r²SCAN+rVV10 run on uncovered (111) face of CoSi2 with a terminal silicon–cobalt–silicon trilayer, In atom (bonded to 3 C, and to Co of the surface) of intact adsorbed InMe3, coverage 0.91 per nm² (remark: at best metastable, as a reacted form is lower) finished: bonded In–C distance = 2.21 angstrom, adsorbate–surface In–Co bond length = 2.98 angstrom, vertical offset Δz from the highest non-H atom of the pre-adsorption surface = 2.3 angstrom